Calculated properties

| Crystal | Space group | System | Method | Remark | Debye temperature Θ$_D$ from the average sound velocity [K] | measured |
|---|---|---|---|---|---|---|
| CdMnTe$_2$ | No. 123 | - | SevenNet-l3i5 (machine-learned potential) | not the ground state | 205.0 | - |
| Ga$_2$AlNAs$_2$ | No. 156 | - | LDA | - | 364.4 | - |
| TiNbC$_2$ | No. 123 | - | r2SCAN | - | 869.4 | - |
| ordered In$_{0.75}$Ga$_{0.25}$N | No. 156 | - | r2SCAN | - | 417.9 | - |
| wurtzite InSb | P63mc | started as Cmc21 | PET-MAD-S 1.6 (machine-learned potential) | - | 193.7 | InSb (zincblende, F-43m): Debye temperature = 203 K (300 K) |
| PbSi$_5$N$_8$ | No. 6 | - | GFN1-xTB (tight binding) | - | 542.5 | - |
| NiZnSn$_2$ | No. 164 | - | PBEsol | - | 279.5 | - |
| ordered In$_{0.5}$Al$_{0.5}$Sb | No. 156 | - | PBE | - | 227.3 | - |
| marcasite-type OsAs$_2$ | - | - | r2SCAN | - | 445.1 | - |
| BaSrZrTiO$_6$ | No. 25 | - | LDA | - | 552.7 | - |
| CdCoTe2 | Cm | - | PET-OMat-S (machine-learned potential) | doubtful | 160.0 | - |
| bcc Fe | Im-3m | - | PBEsol | - | 520.2 | Debye temperature = 470 K (α (bcc), ferromagnetic) |